Calculated properties

| compound | space group | system | theory | compression modulus [GPa] | experiment |
|---|---|---|---|---|---|
| alpha-germanium monosulfide | No. 62 | at 2 GPa | PBEsol | 53 | GeS (alpha-SnS type, Pnma) at ambient pressure: bulk modulus 40.7 GPa |
| Al2Ti4CP | No. 164 | - | MACE-MPA-0 (machine-learned potential) | 134 | - |
| HfSr3F10 | No. 47 | - | SevenNet-0 (machine-learned potential) | 76 | - |
| B3 magnesium telluride | - | - | SevenNet-0 (machine-learned potential) | 35 | - |